DFT results

| crystal | symmetry | case | functional | B$_{0}$ [GPa] |
|---|---|---|---|---|
| CrNbCN | #160 | - | PET-OMat-S (machine-learned potential) | 256 |
| HgZnS$_{2}$ | #160 | on the lattice of CdZnS2 | PBE | 62 |